Within r²SCAN+rVV10, monoclinic C<sub>10</sub>H<sub>8</sub>Br<sub>2</sub>HgN<sub>2</sub>S<sub>2</sub> in #15 is found to have a bulk modulus divided by modulus of rigidity of 2.81, a speed of longitudinal sound waves of 2.44 km s⁻¹, a speed of sound (transverse waves) of 1.20 km s⁻¹, a v<sub>m</sub> of 1.35 km s⁻¹, a Debye characteristic temperature of 165 K and a κ<sub>min</sub> of 0.46 W m-1 K-1.

Within r2SCAN meta-GGA, monoclinic SrMg<sub>3</sub>Pt<sub>2</sub> in #12 is found to have a formation energy per atom of -0.7 eV/atom.

tetragonal RhIrO<sub>4</sub> in #109 was studied in r2SCAN meta-GGA, where its reflectivity at 450 nm equals 26 %, its reflectivity at 550 nm equals 22 %, its reflectivity at 633 nm equals 23 % and its reflectivity at 650 nm equals 24 %.

Sc3Ni2Au in P4/mmm was studied in r2SCAN meta-GGA, where its electric field gradient (EFG) V<sub>zz</sub> at nickel nuclei equals 0.08 ×10²¹ V/m², its Ni quadrupolar asymmetry parameter η<sub>Q</sub> equals 0.00, its Ni quadrupolar coupling constant C<sub>Q</sub> (absolute value) equals 0.303 MHz and its highest Ni NQR frequency equals 0.152 MHz.

triclinic C<sub>13</sub>H<sub>17</sub>N<sub>5</sub>OS<sub>2</sub>Zn in #2 was studied in r²SCAN+rVV10, where its electric field gradient (EFG) V<sub>zz</sub> at zinc nuclei equals -1.01 ×10²¹ V/m², its Zn quadrupolar asymmetry parameter η<sub>Q</sub> equals 0.87, its Zn quadrupolar coupling constant C<sub>Q</sub> (absolute value) equals 2.97 MHz, its highest Zn NQR frequency equals 0.803 MHz, its electric field gradient (EFG) V<sub>zz</sub> at oxygen nuclei equals -16.7 ×10²¹ V/m² and its O quadrupolar asymmetry parameter η<sub>Q</sub> equals 0.87.

Within r2SCAN meta-GGA, monoclinic GdY<sub>3</sub>(PO<sub>4</sub>)<sub>4</sub> in #8 is found to have a magnetic moment of 0.3 μB per atom.

orthorhombic Y<sub>6</sub>Sn<sub>5</sub> in #72 was studied in r2SCAN meta-GGA, where its avg. Bader vol. (Y) equals 18.0 Å^3 and its avg. Bader vol. (Sn) equals 40.3 Å^3.

Within r2SCAN meta-GGA, cubic HfCu<sub>2</sub>Zn in #225 is found to have a rigidity modulus of 51.1 GPa, a Young's modulus E of 137 GPa, a ν of 0.34, a ρ of 10.8 g cm⁻³, a bulk modulus −V(∂P/∂V) of 145 GPa and a universal anisotropy index A^U of 1.6.

cubic LiNi<sub>4</sub>Cd in #216 was studied in r2SCAN meta-GGA, where its avg. Bader vol. (Li) equals 3.3 Å^3, its avg. Bader vol. (Ni) equals 13.8 Å^3 and its avg. Bader vol. (Cd) equals 17.3 Å^3.

Within r2SCAN meta-GGA, orthorhombic Cu<sub>2</sub>AgGa<sub>2</sub> in #65 is found to have an average Bader charge of Cu of -0.12 e, an average Bader charge of Ag of -0.12 e and an average Bader charge of Ga of 0.18 e.

Within r2SCAN meta-GGA, orthorhombic Y<sub>6</sub>CoRh in #31 is found to have a magnetic moment of 0.1 μB per atom.

Within HSE06 hybrid DFT, monoclinic Li<sub>2</sub>Fe(AsO<sub>4</sub>)(CO<sub>3</sub>) in #11 is found to have a maximum magnitude of the atomic-sphere moment μ(Fe) of 4.00 Bohr magnetons and a maximum magnitude of the atomic-sphere moment μ(O) of 0.10 Bohr magnetons.

tetragonal Sc<sub>2</sub>MgTiO in #123 was studied in r2SCAN meta-GGA, where its Mg quadrupolar coupling constant C<sub>Q</sub> (absolute value) equals 0.654 MHz, its highest Mg NQR frequency equals 0.196 MHz, its electric field gradient (EFG) V<sub>zz</sub> at titanium nuclei equals -2.72 ×10²¹ V/m², its Ti quadrupolar asymmetry parameter η<sub>Q</sub> equals 0.00, its Ti quadrupolar coupling constant C<sub>Q</sub> (absolute value) equals 16.3 MHz and its highest Ti NQR frequency equals 3.48 MHz.

Within r2SCAN meta-GGA, hexagonal BaRh<sub>3</sub>Sn<sub>2</sub> in #191 is found to have a Rh–Sn nearest-neighbor distance of 2.65 angstrom and a Ba–Sn nearest-neighbor distance of 3.49 angstrom.

tetragonal Cs<sub>3</sub>PaSe<sub>8</sub> in #121 was studied in r²SCAN+rVV10, where its average Bader charge of Cs equals 0.81 e, its average Bader charge of Pa equals 2.12 e and its average Bader charge of Se equals -0.57 e.

Nb6C5O in C2/m was studied in r2SCAN meta-GGA, where its formation energy per atom equals -0.9 eV/atom.